Formula  System  Functional  Remark  Energy of formation from the perovskites, 0.25 SrTiO3 + 0.75 CaTiO3 [meV per formula unit]
(111)-oriented SrTiO3/CaTiO3 perovskite superlattice  alternating layers 1 and 3 cation planes thick, mechanically free  PBEsol  not checked against measurements  45.0
perovskite-type SrTiO3 in which calcium replaces 6 of the strontium atoms in 8 formula units  quasi-random site occupation (one cell), zero-stress geometry  PBEsol  not checked against measurements; the perovskite cell's tilts and polarity may come from its cation order  41.3